First-principles data

When Sc₈Se₃ (#166) is calculated with r2SCAN+rVV10, the density is 3.890 g/cm^3, the average nearest-neighbor distance ⟨dNN⟩ is 2.887 angstrom, the a-axis length is 3.577 angstrom, the c lattice constant is 68.96 angstrom and the mean distance between the Sc site and its first-shell neighbors is 2.971 angstrom.
When Cu4Al2InBS8 (C2) (-0.5% biaxial strain in the (001) plane) is calculated with r2SCAN meta-GGA, the mh* (harmonic average over directions) is 0.940 m0, the total energy per atom referenced to zero strain is 0.501 meV/atom and the average of the two in-plane principal stresses (tension taken as positive) is -0.824 GPa.
We ran DFT-LDA on IrOs₅ (#38) and found that its mean density of states in a window of roughly ±0.2 eV centred on EF is 0.574 states/eV per atom.
When YCuS₂ (#115) is calculated with HSE06 hybrid DFT, the calculated Eg is 2.5 eV.